Calculated properties

Within r2SCAN+rVV10, aminated monoclinic HfO2(001) (3.8 bridging NH2/nm², 3.8 bridging OH/nm²) after adsorption of 0.9 HF/nm² (1.05 nm² slab cell) (remark: a rebuilt layer, which a real surface needn't reach; from a provisional projection; the starting surface has a lower form) is found to have a mean H-N ICOHP (added H bonded to 1 N) of -8.72 eV and a mean H-N bond order ICOBI (added H bonded to 1 N) of 0.86.